the reaction BHOC(CH3)(CHC(CH3)(O))* → BOC(CH3)(CHC(CH3)(O))* + H* on Ir(211) | harmonic transition-state theory on r²SCAN+rVV10//rev-vdW-DF2 (remark: the same calculation in rev-vdW-DF2 missed its lab check on barriers) | log10 of the forward rate constant in s⁻¹ (200 °C): 10.4 | log10 of the forward rate constant in s⁻¹ (300 °C): 10.9 | log10 of the forward rate constant in s⁻¹ (400 °C): 11.3 | log10 of the backward rate constant in s⁻¹ (300 °C, per site at unit coverages): -0.2
amorphous HfO2 with 10.0 HF nm⁻² adsorbed on the clean surface, 1.20 nm² slab cell | r²SCAN+rVV10 (remark: a rebuilt layer, which a real surface needn't reach; one patch of a glass that a learned potential made) | mean Bader charge (added H bonded to 1 O): 0.65 e | mean H-O bond length (added H bonded to 1 O): 0.977 Å
the reaction CH3C(CH2)O* → CH3CCH2* + O* on Mo(110) | harmonic transition-state theory on rev-vdW-DF2 (remark: this method missed its lab check on barriers) | log10 of the forward rate constant in s⁻¹ (200 °C): 7.1 | log10 of the forward rate constant in s⁻¹ (300 °C): 8.2 | log10 of the forward rate constant in s⁻¹ (400 °C): 9.0 | log10 of the backward rate constant in s⁻¹ (300 °C, per site at unit coverages): -6.0
Sc adatom on Al-terminated L12 Al3Sc(210), most stable termination, unreconstructed | r²SCAN + transition-state theory with r²SCAN vibrations (remark: this method missed its lab check on pure metals' adatoms; uses lower magnetic states in which it wasn't relaxed; this ideal face wouldn't be stable in equilibrium) | log10 of the defect's own diffusion coefficient in cm²/s at 300 °C (along [001]): -8.8
amorphous SiO2 after drying, with 1.4 free OH/nm² and exposed, strained Si centers, O atom (in C6H15O3Si; bonded to C and Si; one of 2 alike) of reacted Si(OEt)4 (split into C6H15O3Si (on O) and C2H5O (on Si)), adsorbed at an areal density of 0.69/nm² | PBEsol ΔSCF on r²SCAN+rVV10 geometries (remark: its lab check passed, but had no case like this; one small patch, and a learned potential made the glass; the surface is metastable, as it has a lower form; other products may be lower) | core-level O 1s binding energy (from the vacuum level of the adsorbate-free surface, calibrated to one measured line): 537.73 eV | core-level O 1s binding-energy shift (relative to the substrate's own line): -0.44 eV
sublimation Zn2(C6H14NO)2(Et)2(s) → Zn2(C6H14NO)2(Et)2(g) (C6H14NO has SMILES CC([O-])CCN(C)C), crystalline molecular solid, P-1 symmetry, primitive-cell Z = 2 | rev-vdW-DF2 (remark: this method missed its lab check on differences between like compounds; the volume may be wrong, to judge by measurements) | change in zero-point energy on sublimation: -3.3 kJ/mol
the gas-phase reaction Zn(acac)2(py) → Zn(acac)2 + pyridine, acac: acetylacetonato, py: pyridine | a collision-limit estimate on r²SCAN-D4//PBE0-D3(BJ) (remark: not checked against measurements) | log10 of an upper bound on the high-pressure rate constant in s⁻¹ (200 °C): 13.0
c-Si, S-vacancy complex, overall spin moment 0 μB when the defect charge is 0, 1 μB when it is -1 | HSE06 hybrid DFT (remark: the spin is unsure; other motions may carry the capture; the carrier changes its orbital on the way; such barriers missed their lab check, and real ones can be far lower) | Marcus capture barrier (hole capture at charge -1): 0.92 eV
aqueous oxidation of the Si-H bond of SiH(SiH3)2-H (a cluster model of silicon) by H2O2 with HCl, 3 extra waters included explicitly, relative to the preassociated etchant at 1 M, single-step oxidation path | B3LYP-D4/C-PCM (remark: this method missed its lab check) | Gibbs energy rise at 25 °C (between the two points that set ωB97M-V's barrier): 115.6 kJ/mol
gas-phase dissociative electron attachment e⁻ + TiF4(NHMe2) → TiF3(NHMe2) + F⁻ | B2GP-PLYP-D3(BJ)//ωB97X-D3(BJ) (remark: not checked against measurements) | thermochemical threshold energy at 0 K: 2.06 eV
V2N in P-31m, #162, Ru in solid solution, chemical potentials bounded by the elemental phases or spontaneous vacancy formation, competing compounds not considered | RPBE on r²SCAN geometries (remark: not checked against measurements) | equilibrium activation energy of diffusion as an interstitial, from its most stable site (V-rich): 4.64 eV | equilibrium activation energy of diffusion as an interstitial, from its most stable site (N-rich): 5.92 eV
isolated Sb atom adsorbed on the bare Ta termination of θ-TaN(0001) | rev-vdW-DF2 (remark: the same calculation in r2SCAN+rVV10 missed its lab check on barriers) | hopping diffusion barrier in the easiest direction: 0.519 eV
amorphous mixed oxide of indium, gallium and zinc in the atomic proportions 2:2:1, In atom (bonded to 6 O; 2.99 Å from the defect) at interstitial H (charge -1; as H on metal; nearest metals Ga at 1.8 Å, In at 2.0 Å, In at 2.7 Å, In at 3.0 Å and Ga at 3.0 Å) | LAK on r²SCAN geometries (remark: such values missed their lab check, which had only other elements; a learned potential made the glass; usually not the lowest form at this charge) | quadrupole coupling C_Q of ¹¹⁵In: -283 MHz
amorphous InGaZnO4 of low density (4.75 g/cm³), Ga atom (bonded to 5 O; 3.46 Å from the defect) at an O vacancy holding one H (charge -1; as H on metal; the missing O was bonded to 1 Ga and 3 Zn; nearest metals Ga at 1.7 Å, Zn at 1.8 Å, Zn at 2.1 Å, Ga at 3.7 Å and In at 3.7 Å) | LAK on r²SCAN geometries (remark: such values missed their lab check; a learned potential made the glass; it may ionize in a larger cell; metals trap two of the electrons, and in HSE06 such forms are almost never as stable as charge +1) | quadrupole coupling C_Q of ⁷¹Ga: -9.6 MHz
V + Tl system (two neutral atoms in free space), lowest-energy electronic solution found, vs. two non-interacting atoms | scalar-relativistic PBE0 (remark: not checked against measurements) | interaction energy (0.7 Å apart): 761.8 eV | interaction energy (0.8 Å apart): 452.2 eV | interaction energy (0.9 Å apart): 280.8 eV
transition state of the gas-phase reaction MoOF4 + Si(NH2)(OSiH3)3 → Mo(NHSi(OSiH3)3)(OH)F4, singlet path; second reactant: a molecular model of an amino group on oxide; surface modeled: silicon oxynitride | ωB97X-D3(BJ) | magnitude of the imaginary frequency: 1306 cm-1 | total Hirshfeld charge on the first reactant's atoms: 0.03 e
rutile TiO2 in P42/mnm, interstitial Ag | DD-RSH-CAM (remark: a lower state may be missing; the guest may have taken a host atom's site; this method missed its lab check on levels) | zero phonon line (electron capture at charge +2): 2.38 eV | relaxation energy (electron capture at charge +2): 1.01 eV | mean phonon energy (electron capture at charge +2): 68 meV | lower bound on the Huang Rhys factor (electron capture at charge +2): 14.8 | classical barrier to nonradiative capture (electron capture at charge +2): 0.47 eV | emission peak if radiative (electron capture at charge +2): 1.38 eV
reaction C6H6* → cyclo[CCHCHCHCHCH]* + H* on Si-terminated hexagonal MoSi2(10-11) | rev-vdW-DF2 (remark: this method missed its lab check) | activation barrier from the adsorbed reactant: 1.02 eV | energy of the transition state relative to the gas-phase reactant: 0.52 eV
CuAl2 in I4/mcm, Mo on Cu's site | GGA-PBEsol (remark: not checked against measurements) | formation energy relative to that of Mo's most stable site (extreme Cu-rich limit, where a native defect costs no energy): 0.92 eV | formation energy relative to that of Mo's most stable site (extreme Al-rich limit, where a native defect costs no energy): 0.00 eV | formation energy relative to that of Mo's most stable site (chemical potentials midway between their two extremes): 0.25 eV
amorphous mixed oxide of indium, gallium and zinc in the atomic proportions 2:1:1, O atom (bonded to 1 In, 2 Ga and 1 Zn; 3.24 Å from the defect) at an O vacancy (charge +2; the missing O was bonded to 3 In and 1 Zn; nearest metals In at 2.1 Å, In at 2.4 Å, Zn at 2.5 Å, In at 2.8 Å and Zn at 3.1 Å) | r2SCAN meta-GGA (remark: such values missed their lab check; a learned potential made the glass; includes a lasting rearrangement of the glass) | quadrupole coupling C_Q of ¹⁷O: -3.78 MHz | field-gradient asymmetry η: 0.71
clean m-ZrO2 (-111) surface, etch step CH2F2(g) → CH2F (on 1 O) + F (on 1 Zr) (CH2F2 breaking its C-F bond), A_cell = 1.33 nm² | r²SCAN+rVV10 (remark: not checked against measurements) | activation barrier (from the adsorbed state): 1.40 eV | transition-state energy (relative to the separated reactants): 0.57 eV | reverse barrier: 2.69 eV | overall barrier (largest rise from any state to a later one): 1.40 eV
MgO:Be (rock salt, 2 Be_Mg in 16 f.u.), (111)-oriented film epitaxially constrained to the VN lattice, one special quasirandom structure, space group P1 | DFT-LDA (remark: not checked against measurements) | strain energy relative to the stress-free cell: 21.5 meV per formula unit | mean in-plane stress (positive if tensile): -9.0 GPa | imposed biaxial strain (positive if tensile): -2.26 %
gas-phase reaction GaH2(OEt) → GaH(OEt) + H | PBE0-D3(BJ) | Ga-H distance to the leaving ligand in the reactant: 1.550 Å | total Wiberg-Mayer bond order to the leaving ligand: 0.91 | relaxed force constant of the bond that breaks: 230 N/m | Bader charge on the leaving ligand in the reactant: -0.38 e | electronic dissociation energy to unrelaxed fragments: 336 kJ/mol
amorphous In-Ga-Zn oxide (In:Ga:Zn = 2:1:2), Ga atom (neighbours O at 1.83, 1.84 and 1.86 Å; nearest metal In at 3.04 Å; 1.63 Å from the defect) with the most spin in its sphere at an O vacancy (charge +1; the missing O was bonded to 2 Ga and 1 Zn; nearest metals Ga at 1.6 Å, Ga at 1.9 Å, Zn at 2.1 Å, Zn at 3.0 Å and In at 3.2 Å) | r2SCAN meta-GGA (remark: a learned potential made the glass; this form is never the stable one in HSE06) | net s spin on the atom (in its PAW sphere): 0.051 electrons | net p spin on the atom (in its PAW sphere): 0.075 electrons | net d spin on the atom (in its PAW sphere): 0.012 electrons